Simulation summary

When a substitutional molybdenum impurity at the boron site in zinc-blende boron phosphide (q = +1, spin state 2S = 2) is calculated with HSE06 (remark: from a small supercell, whose images affect the defect strongly), the distance between Mo and its 4 nearest P neighbours is 2.25 Å and the harmonic molybdenum–phosphorus stretch constant for the 4 closest phosphorus atoms is 17.4 eV/Å².